| Compound | Symmetry | Functional | States at the Fermi level [per eV per atom] |
|---|---|---|---|
| Fe5Si2B | I4/mcm | r²SCAN | 0.71 |
| Y3ScGa2 | Ibam | r²SCAN | 0.51 |
| Mg5Ag4Al4 | I4/m | r²SCAN | 0.32 |
| MnRh2Zn | Fm-3m | r²SCAN | 0.60 |